Calculated properties

Task: estimate the HSE06 + SOC result for holes in cubic HfMg₂O₄ (Fd3̄m).
Answer: Seebeck coefficient α for a doping density of 1e+18/cm³ at 300 K 760 μV/K, Seebeck coefficient α for a doping density of 1e+19/cm³ at 300 K 562 μV/K, Seebeck coefficient α for a doping density of 1e+20/cm³ at 300 K 364 μV/K and Seebeck coefficient α for a doping density of 1e+21/cm³ at 300 K 176 μV/K

Task: estimate the r2SCAN + SOC result for holes in orthorhombic CaS₄Sr₃ (Cmmm).
Answer: Seebeck coefficient α for a doping density of 1e+18/cm³ at 300 K 539 μV/K, Seebeck coefficient α for a doping density of 1e+19/cm³ at 300 K 343 μV/K, Seebeck coefficient α for a doping density of 1e+20/cm³ at 300 K 168 μV/K and Seebeck coefficient α for a doping density of 1e+21/cm³ at 300 K 67 μV/K

Task: estimate the HSE06 + SOC result for holes in monoclinic BaGaH₅ (P2₁).
Answer: Seebeck coefficient α for a doping density of 1e+18/cm³ at 300 K 484 μV/K, Seebeck coefficient α for a doping density of 1e+19/cm³ at 300 K 289 μV/K, Seebeck coefficient α for a doping density of 1e+20/cm³ at 300 K 117 μV/K and Seebeck coefficient α for a doping density of 1e+21/cm³ at 300 K 36 μV/K

Q: What does HSE06 + SOC give for holes in monoclinic BiInS₂Se (P2₁/m)?
A: The Seebeck coefficient α for a doping density of 1e+18/cm³ at 300 K is 685 μV/K, the Seebeck coefficient α for a doping density of 1e+19/cm³ at 300 K is 487 μV/K, the Seebeck coefficient α for a doping density of 1e+20/cm³ at 300 K is 290 μV/K and the Seebeck coefficient α for a doping density of 1e+21/cm³ at 300 K is 104 μV/K.